{"formula": "hydroxylated α-cristobalite SiO₂(101) (single silanols, 4.9 OH/nm²)", "case": "O atom (in C2F3O2; bonded to C; accepting an H bond from O) of the adsorbed product of the step OH* + CF3COOH → O2CCF3* + H2O, coverage 0.61 per nm²", "xc": "r2SCAN on r2SCAN+rVV10 geometries", "remark": "the product may have lower forms", "ground-state partial charge on O from Bader analysis [e]": -1.16, "Bader charge of O with the core hole (hole charge included) [e]": -0.65, "increase in the adsorbate's Bader electron population with the core hole (an overestimate of the charge transfer)": 0.12}
{"formula": "TiF₄ adsorbate on Al-terminated γ-TiAl (110)", "xc": "r2SCAN+rVV10//rev-vdW-DF2", "remark": "the same calculation in rev-vdW-DF2 missed its lab check; the slab's lower magnetic state isn't used", "adsorption energy E_ads (negative = bound) [eV]": -2.90, "E_form (ref. Ti(s), HF(g), H₂(g)) [eV]": -8.84}
{"formula": "AlH3(NMe3) adsorbed on Ru(0001), with a quarter layer of O in hcp hollows (2×2)", "case": "coverage 0.99 per nm², intact", "xc": "rev-vdW-DF2", "remark": "at best metastable, as a reacted form is lower in r2SCAN+rVV10", "closest bonding distance of adsorbate H to surface Ru [angstrom]": 1.69}
{"formula": "amorphous In-Ga-Zn-O (In:Ga:Zn = 3:1:2)", "case": "In atom (bonded to 6 O; 3.23 Å from the defect) at an O vacancy (charge +2; the missing O was bonded to 1 In and 2 Zn; nearest metals Zn at 2.2 Å, In at 2.6 Å, Zn at 2.9 Å, Zn at 3.2 Å and In at 3.2 Å)", "xc": "LAK on r2SCAN geometries", "remark": "such values missed their lab check, which had only other elements; a learned potential made the glass", "quadrupole coupling constant C_Q of ¹¹⁵In [MHz]": 225}
{"formula": "amorphous TiO₂ surface bearing 4.1 OH groups per nm²", "case": "reaction [C2H5O]* + Hf(NMe2)4 → NMe2* + [C2H5O]Hf(NMe2)3 (Hf(NMe2)4 = tetrakis(dimethylamido)hafnium) at a full inhibitor layer of ethanol (bound by EtOH + OH* → C2H5O* + H2O; 4.1 per nm²), less one molecule per cell,, 1.46 nm² cell, gas at 10 Pa", "xc": "transition-state theory on r2SCAN+rVV10", "remark": "not checked against measurements; in the adsorbed product the ligand only bridges to the surface; one patch of a glass that a learned potential made; with estimated vibrations", "Arrhenius activation energy for desorption of the gaseous product at 250 °C [eV]": 1.57, "log10 A (s⁻¹) for desorption of the gaseous product at 250 °C": 22.1, "base-10 logarithm of the product desorption rate constant in s⁻¹ at 250 °C": 7.0}
{"formula": "the reaction Pt(CH3)2* + H* → Pt(CH3)* + CH4* on Pt(111)", "xc": "RPBE//rev-vdW-DF2", "remark": "this method puts whole depositions too far uphill", "energy of reaction with all species adsorbed separately [eV]": -0.15}
{"formula": "GaN(0001) surface with 3/4 ML NH₂ and 1/4 ML NH₃ atop Ga, after substitution of F for 2.9 NH₂ per nm²", "case": "reaction NH2(surface) + HF(g) → F(surface) + NH3(g), 1.05 nm² cell", "xc": "HSE06//r2SCAN+rVV10", "remark": "not checked against measurements; the polar slab has an unscreened field", "avg. reaction energy, zero to current coverage [eV]": -1.21, "ΔE_r averaged over the coverage interval starting at 1.0 nm⁻² and ending at this coverage [eV]": -1.14}
{"formula": "amorphous In-Ga-Zn-O (In:Ga:Zn = 2:1:2)", "case": "O atom (of a hydroxyl; neighbours In at 2.12 Å (which has 6 O), Zn at 2.15 Å (5 O), In at 2.34 Å (6 O); H at 1.005 Å; 1.0 Å from the defect) at interstitial H (charge +1; as a hydroxyl; nearest metals In at 2.5 Å, In at 2.7 Å, In at 2.8 Å, Zn at 2.8 Å and In at 2.9 Å), 1 eV broadening, energy scale calibrated to ZnO's measured peak", "xc": "LAK with a full core hole on r2SCAN geometries", "remark": "such values missed their lab check; a learned potential made the glass; includes a lasting rearrangement of the glass", "E_onset (O K-edge, σ = 0.25 Mb) [eV]": 532.91, "spectral centroid E_c of the oxygen K-edge absorption in the range 528 to 548 eV [eV]": 539.66, "location of the 1st of 3 maxima in the O K-edge absorption cross-section [eV]": 534.5, "energy of the 2nd of 3 peaks in the O K-edge XANES [eV]": 536.7, "photon energy at the 3rd of 3 O K-edge absorption maxima [eV]": 539.5}